Simulation summary

vacant O site near the boundary between non-crystalline SiO2 and non-crystalline InGaZnO4 (6.4 Å into the amorphous InGaZnO4 from interface 1, total charge +2, reaction: H in the O vacancy + H on a nearby anion → the vacancy + H2) was studied in HISS + transition-state theory with a kT/h prefactor (remark: one path at one site in one model; not checked against measurements), where its log10 of the reverse-reaction rate per second with zero-point vibrational energy correction, 125 °C equals 7.5 and its log10 of the reverse-reaction rate per second with zero-point vibrational energy correction, 400 °C equals 10.0. Within HSE06-D3(BJ)//r2SCAN+rVV10 with a CCSD(T) cluster correction, the etch step (*N)2(*NH)Ti(NH2) + HF(g) + H2O(g) → (*N)2(*NH)TiF + H2O(g) + NH3(g) (HF replacing NH2, with H2O as the proton's relay; Ti in place of the reacting Si atom) on β-Si3N4(0001) slab capped with 6.0 NH2/nm² and 6.0 NH/nm² (A_cell = 1.50 nm²) (remark: r2SCAN+rVV10 missed its lab check on barriers) is found to have an activation energy from the adsorbed state of 0.20 eV, a barrier height relative to the separated reactants of -0.94 eV, a back-reaction barrier from an intermediate of 1.05 eV and a largest forward energy span between any two states of the reaction profile, including desorption of 0.80 eV. Within r2SCAN-D4//ωB97X-D3(BJ), gaseous NSi2H6 (name: disilylaminyl radical) (remark: this method's mean absolute error is over its lab check's limit) is found to have an AEA of 2.85 eV. Within scalar-relativistic MP2, a neutral Cl atom interacting with a neutral Zn atom in vacuum (lowest state identified, atoms colliding head-on, vs. initial relative kinetic energy) (remark: not checked against measurements) is found to have a distance of closest approach at 1000 eV of 0.4985 angstrom and a distance of closest approach at 3000 eV of 0.331 angstrom.